Crystal & System & Functional & Remark & Thermodynamically stable charge state for all Fermi levels in the In0.5Ga0.5As gap [e] \\
\hline
As dangling bond (backed by one Al, one Ga and one In) with O in place of the As near the interface of Al2O3 on As-terminated In0.5Ga0.5As(001) & 1.1 Å into the In0.5Ga0.5As from interface 1, the upper As-terminated (001) face of In0.5Ga0.5As against Al2O3 & HSE06 hybrid DFT & one site in one model; shallow levels aren't counted & 0.00 \\